Relaxed structures from a DFT study of Si on Ga's site at the Ga core of the perfect 60° dislocation in GaP (F-43m)

They can include metastable forms and reference structures, such as a clean host or a free molecule. Learned potentials proposed many of the starting structures, and made any amorphous part.

The defect in the dipole's cell (Ga287P288Si, charge -1), relaxed in r2SCAN:
576
Lattice="18.2202 -18.9769 -0.8794 21.7806 18.9769 0.4988 0 0 15.4207" pbc="T T T"
P 23.9 -0.409 -0.189
Ga 26.055 0.471 -0.216
P 22.131 -3.56 0.006
Ga 17.618 -2.771 -0.013
Ga 24.352 -2.754 0.017
P 20.07 -6.721 0.146
Ga 22.288 -5.929 0.127
P 15.469 -3.611 0.069
P 19.856 -16.207 0.185
Ga 15.5 -15.424 0.239
Ga 22.142 -15.411 0.187
P 22.299 -13.037 0.216
Ga 17.862 -12.252 0.243
Ga 24.572 -12.275 0.235
P 17.905 -9.89 0.245
P 24.623 -9.878 0.214
Ga 20.121 -9.088 0.203
P 26.884 -6.644 0.191
Ga 15.632 -5.96 0.203
Ga 29.14 -5.751 0.25
P 29.184 -3.293 0.168
P 15.648 -13.064 0.301
Ga 26.878 -9.067 0.254
P 10.662 -0.661 0.266
Ga 13.516 -9.133 0.36
P 13.466 -6.802 0.361
Ga 11.186 -2.931 0.385
Ga 31.654 -2.665 0.426
P 11.319 -9.916 0.486
Ga 9.106 -6.134 0.589
P 32.355 -0.373 0.565
P 38.916 -0.422 0.61
Ga 34.628 0.404 0.611
P 6.883 -6.783 0.694
P 9.097 -3.845 0.707
Ga 4.982 -2.748 0.841
P 35.062 2.749 0.798
Ga 33.1 6.742 0.932
P 5.52 -0.428 1.032
Ga 7.869 0.297 1.043
Ga 1.186 0.423 0.998
Ga 30.88 3.76 1.014
P 30.875 6.068 1.044
P 8.488 2.631 1.107
Ga 28.664 9.88 1.13
Ga 10.91 3.318 1.233
P 10.879 5.775 1.214
Ga 26.482 6.829 1.221
P 13.132 9.084 1.233
P 26.452 9.15 1.225
P 24.333 5.943 1.33
Ga 13.125 6.659 1.286
P 19.873 9.078 1.335
Ga 15.39 9.871 1.3
Ga 22.089 9.885 1.315
P 22.145 12.248 1.335
P 15.455 12.259 1.294
Ga 17.725 13.03 1.342
Ga 24.36 13.071 1.3
P 15.623 2.726 1.417
P 28.744 2.913 1.39
Ga 24.476 3.587 1.422
P 17.693 5.912 1.366
Ga 19.911 6.71 1.37
P 17.929 15.397 1.39
P 24.533 15.427 1.372
Ga 20.212 16.213 1.407
P 13.865 -0.513 1.499
P 22.317 2.752 1.476
Ga 17.839 3.541 1.45
Ga 16.014 0.368 1.597
P 20.521 -0.425 1.679
Ga 22.689 0.402 1.672
P 27.282 -0.294 1.775
P 18.758 -3.575 1.936
Ga 20.947 -2.771 1.902
P 25.597 -3.486 1.984
Ga 14.348 -2.812 1.978
Ga 27.869 -2.627 2.037
Ga 18.786 -15.406 2.121
Ga 21.193 -12.243 2.145
P 21.245 -9.87 2.133
Ga 23.487 -9.081 2.131
P 16.744 -6.746 2.13
P 23.456 -6.698 2.07
Ga 18.934 -5.935 2.065
Ga 25.695 -5.875 2.095
P 16.544 -16.234 2.152
P 18.952 -13.041 2.163
Ga 14.587 -12.253 2.243
P 27.997 -9.914 2.2
Ga 16.803 -9.1 2.177
P 30.268 -6.613 2.209
P 14.609 -9.91 2.272
Ga 12.372 -6.034 2.305
Ga 32.563 -5.895 2.336
P 12.258 -3.714 2.291
Ga 10.225 -9.159 2.434
P 32.734 -3.517 2.37
Ga 35.077 -2.759 2.441
Si 29.07 0.893 2.447
P 10.203 -6.854 2.489
P 35.624 -0.43 2.536
Ga 37.889 0.397 2.547
Ga 31.425 0.597 2.465
Ga 5.843 -5.967 2.647
P 5.932 -3.629 2.744
Ga 8.145 -2.971 2.674
Ga 34.08 3.615 2.754
P 34.166 5.95 2.833
P 2.21 -0.396 2.926
P 31.888 2.903 2.885
P 8.764 -0.704 2.996
Ga 4.501 0.412 2.959
P 5.011 2.752 2.993
Ga 7.363 3.475 3.029
P 7.465 5.874 3.05
Ga 29.785 6.843 2.987
P 29.771 9.152 3.035
P 27.567 6.16 3.15
Ga 9.75 6.629 3.121
Ga 12.009 9.93 3.141
P 12.172 2.61 3.199
Ga 27.616 3.871 3.206
P 14.303 5.886 3.236
P 16.52 9.076 3.24
P 23.182 9.093 3.237
Ga 25.374 9.919 3.175
P 25.41 12.26 3.213
Ga 12.621 0.239 3.317
P 25.578 2.791 3.347
Ga 14.409 3.494 3.304
P 21.037 5.921 3.303
Ga 16.543 6.694 3.281
Ga 23.229 6.737 3.26
Ga 18.76 9.866 3.262
P 18.825 12.237 3.271
Ga 21.065 13.042 3.272
P 21.263 15.406 3.33
Ga 23.509 16.243 3.315
P 19.002 2.747 3.403
Ga 21.19 3.557 3.388
P 17.196 -0.427 3.571
P 23.809 -0.415 3.634
Ga 19.372 0.392 3.575
Ga 25.955 0.429 3.605
Ga 17.62 -2.769 3.842
P 15.471 -3.608 3.924
P 22.12 -3.567 3.858
Ga 24.335 -2.749 3.865
P 19.853 -16.209 4.043
Ga 22.141 -15.412 4.044
P 20.066 -6.724 4
P 26.885 -6.639 4.046
Ga 22.283 -5.932 3.981
P 29.188 -3.278 4.028
Ga 15.496 -15.426 4.093
P 22.298 -13.038 4.072
Ga 17.86 -12.253 4.097
Ga 24.572 -12.274 4.091
P 17.903 -9.891 4.099
P 24.623 -9.876 4.069
Ga 20.119 -9.09 4.058
Ga 26.878 -9.063 4.108
Ga 15.636 -5.955 4.058
Ga 29.139 -5.738 4.107
P 10.662 -0.66 4.12
P 15.647 -13.066 4.155
Ga 13.525 -9.122 4.214
P 13.471 -6.793 4.216
Ga 11.187 -2.929 4.24
P 11.329 -9.894 4.338
Ga 31.664 -2.622 4.284
Ga 9.107 -6.132 4.444
P 32.317 -0.326 4.422
P 38.9 -0.421 4.48
Ga 34.587 0.398 4.463
P 6.884 -6.781 4.552
P 9.098 -3.844 4.562
Ga 4.984 -2.749 4.697
P 35.064 2.74 4.652
Ga 30.875 3.826 4.834
Ga 33.114 6.77 4.777
P 5.523 -0.429 4.889
Ga 7.871 0.297 4.899
Ga 1.177 0.421 4.861
P 30.891 6.123 4.882
Ga 29.035 0.911 4.997
P 8.489 2.631 4.963
Ga 28.664 9.882 4.989
P 28.679 3.186 5.113
Ga 10.912 3.318 5.089
P 10.88 5.775 5.069
Ga 13.126 6.66 5.141
Ga 26.476 6.844 5.109
P 13.133 9.085 5.088
P 26.449 9.162 5.1
P 17.695 5.911 5.223
P 24.329 5.951 5.188
Ga 19.913 6.71 5.225
P 19.875 9.077 5.191
Ga 15.39 9.875 5.158
Ga 22.091 9.884 5.172
P 22.147 12.246 5.192
P 15.453 12.265 5.155
Ga 17.724 13.033 5.201
Ga 24.361 13.07 5.157
P 24.535 15.426 5.228
P 15.623 2.726 5.273
P 22.31 2.754 5.335
Ga 17.839 3.54 5.306
Ga 24.463 3.595 5.25
P 17.921 15.401 5.253
Ga 20.205 16.213 5.267
P 13.865 -0.513 5.355
P 20.523 -0.422 5.545
Ga 16.015 0.367 5.453
Ga 22.692 0.405 5.539
P 27.145 -0.297 5.559
P 18.759 -3.574 5.792
P 25.578 -3.497 5.83
Ga 14.349 -2.813 5.833
Ga 20.946 -2.769 5.758
P 23.449 -6.704 5.923
Ga 18.934 -5.935 5.92
Ga 25.685 -5.88 5.947
Ga 27.824 -2.591 5.86
P 16.536 -16.236 6.009
Ga 18.781 -15.408 5.977
P 18.949 -13.043 6.018
Ga 21.189 -12.245 6
P 21.242 -9.873 5.988
Ga 16.804 -9.1 6.032
Ga 23.483 -9.085 5.986
P 16.744 -6.746 5.986
Ga 14.583 -12.253 6.095
P 14.609 -9.91 6.126
P 27.997 -9.913 6.053
P 30.267 -6.611 6.062
P 12.258 -3.714 6.146
Ga 12.372 -6.033 6.16
Ga 32.558 -5.879 6.194
P 32.715 -3.497 6.237
Ga 10.226 -9.16 6.289
P 10.202 -6.854 6.346
Ga 35.058 -2.753 6.303
Ga 31.149 0.666 6.261
P 35.569 -0.42 6.407
Ga 37.854 0.398 6.414
Ga 5.845 -5.967 6.505
Ga 8.146 -2.971 6.53
P 5.934 -3.629 6.601
Ga 34.054 3.616 6.586
P 31.86 2.907 6.696
P 34.161 5.952 6.679
P 2.212 -0.399 6.782
Ga 4.502 0.411 6.815
P 5.011 2.751 6.849
Ga 29.791 6.837 6.841
P 8.766 -0.704 6.852
Ga 7.363 3.475 6.885
P 7.465 5.874 6.905
P 29.772 9.147 6.894
Ga 27.617 3.821 7.049
P 27.58 6.127 7.03
Ga 9.75 6.63 6.975
Ga 12.008 9.931 6.994
Ga 25.371 9.929 7.043
P 12.173 2.61 7.055
P 14.304 5.886 7.092
Ga 16.544 6.693 7.137
Ga 23.227 6.737 7.119
P 16.521 9.076 7.095
P 23.183 9.093 7.096
Ga 18.761 9.865 7.118
P 18.827 12.235 7.126
P 25.41 12.266 7.074
Ga 21.067 13.04 7.128
Ga 12.623 0.239 7.173
P 25.555 2.822 7.2
Ga 14.41 3.494 7.16
Ga 21.188 3.56 7.245
P 21.035 5.921 7.161
P 21.264 15.403 7.185
Ga 23.511 16.239 7.172
P 19.001 2.747 7.261
P 17.193 -0.429 7.429
Ga 19.367 0.391 7.434
Ga 26.004 0.5 7.429
P 23.862 -0.398 7.5
P 22.125 -3.56 7.714
Ga 17.62 -2.77 7.698
Ga 24.341 -2.742 7.714
Ga 22.286 -5.928 7.835
P 15.47 -3.61 7.78
P 19.851 -16.209 7.896
Ga 15.481 -15.427 7.942
Ga 22.14 -15.412 7.898
P 22.297 -13.039 7.927
Ga 24.57 -12.276 7.945
P 24.621 -9.879 7.923
Ga 20.119 -9.089 7.913
P 20.068 -6.722 7.855
P 26.879 -6.645 7.897
Ga 15.634 -5.957 7.913
P 29.158 -3.283 7.864
P 15.641 -13.065 8.008
Ga 17.857 -12.254 7.951
P 17.903 -9.891 7.955
Ga 26.876 -9.067 7.962
Ga 29.13 -5.741 7.954
P 10.664 -0.66 7.977
Ga 13.521 -9.127 8.068
P 13.469 -6.797 8.071
Ga 11.188 -2.93 8.097
Ga 31.604 -2.603 8.141
P 11.326 -9.905 8.192
P 32.128 -0.262 8.243
Ga 9.108 -6.133 8.301
P 38.897 -0.422 8.327
Ga 34.477 0.424 8.307
P 6.885 -6.783 8.409
P 9.098 -3.844 8.418
P 35.037 2.751 8.496
Ga 4.985 -2.75 8.554
Ga 33.111 6.757 8.629
P 5.525 -0.431 8.744
Ga 1.174 0.422 8.712
Ga 30.9 3.789 8.659
P 30.889 6.092 8.735
Ga 7.872 0.296 8.754
P 8.489 2.631 8.818
Ga 28.667 9.88 8.846
P 28.733 3.035 8.914
Ga 10.911 3.318 8.943
P 10.88 5.775 8.923
P 13.132 9.085 8.942
P 24.331 5.955 9.05
Ga 13.125 6.66 8.995
Ga 26.482 6.84 8.966
P 19.875 9.076 9.049
P 26.452 9.158 8.961
Ga 15.389 9.876 9.011
Ga 22.091 9.883 9.031
P 22.148 12.245 9.049
P 15.453 12.267 9.006
Ga 24.363 13.067 9.02
P 15.624 2.725 9.13
Ga 24.457 3.602 9.117
P 17.696 5.91 9.08
Ga 19.914 6.709 9.084
Ga 17.724 13.034 9.054
P 17.921 15.401 9.104
P 24.537 15.423 9.086
Ga 20.205 16.211 9.119
P 13.866 -0.514 9.212
P 22.309 2.753 9.193
Ga 17.841 3.539 9.165
Ga 16.016 0.367 9.312
P 20.529 -0.422 9.4
P 27.152 -0.338 9.416
Ga 22.7 0.405 9.385
P 18.76 -3.574 9.647
Ga 20.948 -2.77 9.613
P 25.576 -3.509 9.686
Ga 14.349 -2.814 9.689
Ga 27.833 -2.648 9.73
Ga 29.052 0.879 9.678
Ga 18.775 -15.408 9.829
P 21.24 -9.874 9.843
Ga 23.482 -9.088 9.841
P 16.745 -6.745 9.841
P 23.448 -6.706 9.778
Ga 18.935 -5.934 9.775
Ga 25.685 -5.891 9.802
P 16.526 -16.234 9.858
P 18.946 -13.043 9.872
Ga 21.188 -12.247 9.854
P 27.997 -9.914 9.908
Ga 16.805 -9.098 9.888
P 30.265 -6.61 9.911
Ga 14.589 -12.248 9.952
P 14.61 -9.907 9.982
Ga 12.372 -6.037 10.015
Ga 32.556 -5.876 10.04
P 12.258 -3.717 10.002
Ga 10.225 -9.166 10.144
P 32.712 -3.487 10.069
Ga 35.058 -2.748 10.149
P 10.202 -6.86 10.201
P 35.544 -0.409 10.224
Ga 37.841 0.401 10.248
Ga 31.357 0.676 10.31
Ga 5.845 -5.971 10.361
Ga 8.145 -2.974 10.386
P 5.933 -3.633 10.457
Ga 34.086 3.631 10.451
P 34.167 5.962 10.538
P 2.214 -0.396 10.631
P 31.887 2.95 10.569
P 8.764 -0.707 10.708
Ga 4.504 0.412 10.667
P 5.011 2.752 10.703
Ga 7.363 3.475 10.739
Ga 29.803 6.822 10.693
P 29.773 9.134 10.748
P 7.465 5.874 10.759
Ga 9.75 6.629 10.83
Ga 12.008 9.931 10.847
P 12.171 2.609 10.91
Ga 27.653 3.773 10.867
P 14.302 5.885 10.946
P 27.601 6.082 10.867
P 16.519 9.074 10.947
Ga 25.378 9.912 10.909
P 25.413 12.254 10.935
Ga 12.619 0.237 11.028
P 25.574 2.804 11.048
Ga 14.408 3.493 11.015
P 21.039 5.919 11.02
Ga 16.541 6.693 10.99
Ga 23.231 6.735 10.98
P 23.184 9.091 10.956
Ga 18.759 9.865 10.972
P 18.826 12.235 10.979
Ga 21.066 13.041 10.982
P 21.265 15.404 11.036
Ga 23.51 16.243 11.024
P 19.006 2.746 11.119
Ga 21.195 3.556 11.108
P 17.201 -0.428 11.287
Ga 19.379 0.392 11.293
Ga 25.988 0.475 11.308
P 23.855 -0.415 11.356
P 15.472 -3.609 11.636
P 22.125 -3.564 11.57
Ga 17.621 -2.77 11.554
Ga 24.343 -2.758 11.575
P 19.85 -16.208 11.748
P 20.067 -6.723 11.711
Ga 22.285 -5.932 11.691
P 29.172 -3.294 11.73
Ga 15.492 -15.423 11.804
Ga 22.139 -15.412 11.751
P 22.297 -13.038 11.781
Ga 17.859 -12.253 11.808
Ga 24.57 -12.277 11.8
P 17.903 -9.89 11.81
P 24.621 -9.879 11.778
Ga 20.119 -9.089 11.769
Ga 26.877 -9.07 11.817
P 26.881 -6.648 11.753
Ga 15.634 -5.957 11.769
Ga 29.137 -5.753 11.812
P 10.662 -0.664 11.832
P 15.644 -13.063 11.866
Ga 13.521 -9.128 11.925
P 13.469 -6.798 11.927
P 11.325 -9.906 12.05
Ga 11.186 -2.934 11.951
Ga 31.637 -2.639 12.001
Ga 9.106 -6.139 12.156
P 38.897 -0.419 12.163
P 32.277 -0.322 12.186
Ga 34.577 0.416 12.188
P 6.883 -6.794 12.264
P 9.096 -3.849 12.273
Ga 4.984 -2.748 12.407
P 35.051 2.754 12.364
Ga 30.9 3.789 12.544
Ga 33.113 6.756 12.491
P 5.524 -0.429 12.597
Ga 7.871 0.297 12.609
Ga 1.175 0.424 12.558
P 30.89 6.09 12.6
P 8.489 2.631 12.672
Ga 28.667 9.867 12.7
P 28.742 2.999 12.778
Ga 10.91 3.318 12.799
P 10.879 5.775 12.779
Ga 13.124 6.66 12.85
Ga 26.512 6.775 12.83
P 13.132 9.085 12.796
P 26.465 9.11 12.817
P 17.692 5.91 12.933
P 24.34 5.941 12.906
Ga 19.91 6.71 12.937
P 19.872 9.077 12.902
Ga 15.389 9.875 12.862
Ga 22.087 9.884 12.885
P 22.146 12.247 12.902
P 15.453 12.265 12.852
Ga 17.724 13.035 12.904
Ga 24.359 13.076 12.868
P 17.923 15.403 12.948
P 24.534 15.429 12.938
P 15.621 2.725 12.983
Ga 17.837 3.539 13.018
Ga 24.485 3.591 12.979
Ga 20.207 16.214 12.969
P 13.863 -0.516 13.065
P 22.33 2.748 13.051
Ga 16.012 0.366 13.163
P 20.546 -0.42 13.261
P 27.173 -0.348 13.281
Ga 22.725 0.402 13.259
P 18.763 -3.572 13.503
P 25.58 -3.513 13.546
Ga 14.346 -2.815 13.544
Ga 20.952 -2.77 13.471
Ga 29.106 0.829 13.502
P 23.449 -6.707 13.635
Ga 18.936 -5.933 13.631
Ga 27.84 -2.659 13.594
P 16.541 -16.232 13.716
Ga 18.784 -15.406 13.685
P 18.95 -13.042 13.728
Ga 21.191 -12.245 13.71
P 21.242 -9.874 13.698
Ga 16.805 -9.098 13.744
Ga 23.483 -9.088 13.696
P 16.745 -6.745 13.697
Ga 25.687 -5.894 13.659
Ga 14.588 -12.249 13.81
P 14.61 -9.908 13.839
P 27.996 -9.915 13.764
P 30.268 -6.617 13.771
Ga 12.37 -6.039 13.871
Ga 32.563 -5.898 13.896
P 12.256 -3.719 13.857
P 32.734 -3.519 13.926
Ga 10.222 -9.172 14.002
Ga 35.078 -2.76 14.005
P 10.2 -6.864 14.057
P 35.619 -0.428 14.09
Ga 37.888 0.398 14.107
Ga 5.843 -5.968 14.211
Ga 8.145 -2.972 14.24
Ga 31.4 0.659 14.165
P 5.932 -3.63 14.31
Ga 34.082 3.629 14.319
P 31.882 2.941 14.448
P 34.165 5.96 14.4
P 2.21 -0.394 14.483
Ga 4.501 0.413 14.52
P 8.764 -0.705 14.562
P 5.01 2.753 14.557
Ga 7.362 3.475 14.594
P 7.464 5.874 14.615
Ga 29.8 6.814 14.559
P 29.77 9.126 14.606
P 27.623 6.01 14.749
Ga 9.749 6.629 14.686
Ga 12.008 9.927 14.704
Ga 25.372 9.923 14.737
P 12.171 2.61 14.765
Ga 27.7 3.672 14.803
P 14.301 5.886 14.801
Ga 16.541 6.694 14.845
Ga 23.227 6.732 14.829
P 16.518 9.076 14.802
P 23.183 9.09 14.804
Ga 18.758 9.866 14.826
P 18.824 12.237 14.832
P 25.409 12.262 14.777
Ga 21.064 13.043 14.836
Ga 12.62 0.238 14.883
P 25.585 2.787 14.922
Ga 14.407 3.494 14.87
P 21.035 5.919 14.869
P 21.264 15.407 14.89
Ga 23.509 16.244 14.879
P 19.003 2.746 14.968
Ga 21.193 3.557 14.956
P 17.192 -0.43 15.135
Ga 19.366 0.391 15.139
